{"compound": "C49 titanium disilicide", "space_group": "Cmcm, No. 63", "system": "(001) face, 8.9 Å thick", "method": "PET-OMAD-S (machine-learned potential)", "surface energy [J/m^2]": 1.85}
{"compound": "ordered Sn₀.₅Si₀.₅O₂", "space_group": "Cmmm, No. 65", "system": "(010) face, 9.7 Å thick", "method": "PBE", "remark": "doubtful: it includes the strain energy of another functional's geometry", "surface energy [J/m^2]": 1.14}
{"compound": "GaAlNAs", "space_group": "P3m1, No. 156", "system": "(112̄0) face, 3.5 Å thick", "method": "PBE", "surface energy [J/m^2]": 0.03}
{"compound": "Na₃N (trisodium nitride)", "space_group": "P6/mmm, No. 191", "system": "(112̄0) face, 8.9 Å thick", "method": "PBEsol", "surface energy [J/m^2]": 0.29}